{"formula": "Hf2N4Zr", "sg": "Cmcm", "xc": "r²SCAN+rVV10", "volume [Å3/atom]": 12}
{"formula": "BaSrNb2O6", "sg": "Fm-3m", "xc": "PBEsol", "logarithmically averaged phonon energy ħω_log [meV]": 32.0, "λ⟨ω²⟩ [meV²]": 454}
{"formula": "F4FeK2", "sg": "I4/mmm", "xc": "r²SCAN+U", "maximum local magnetic moment [μB]": 3.44, "spontaneous magnetization [T]": 0.00, "lowest energy among non-FM spin configurations, referenced to FM [meV per magnetic atom]": -29}
{"formula": "ScTi3Cl8", "sg": "P2", "xc": "r²SCAN+U+rVV10", "volume [Å3/atom]": 23}
{"formula": "antifluorite K2O", "xc": "r²SCAN+rVV10", "incompressibility [GPa]": 34}
{"formula": "CuF5Ni", "sg": "P-1", "xc": "r²SCAN+U", "volume [Å3/atom]": 11}
{"formula": "CrO6Ru2", "sg": "P42/mnm", "xc": "r²SCAN+U", "incompressibility [GPa]": 243}
{"formula": "UCr4C4", "sg": "I4/m", "xc": "r2SCAN", "ΔH_f [eV per atom]": -0.1}
{"formula": "Zn4Ni3O8", "sg": "I4/mmm", "xc": "r²SCAN+U", "volume [Å3/atom]": 10}
{"formula": "Pd6GeSi2", "sg": "P-62m", "xc": "r2SCAN", "volume [Å3/atom]": 14}
{"formula": "K2PoI6", "sg": "P42/m", "xc": "r²SCAN+rVV10", "ΔH_f [eV per atom]": -0.9}
{"formula": "K2CuSb", "sg": "Cmcm", "xc": "r²SCAN+rVV10", "calculated band gap [eV]": 1.3}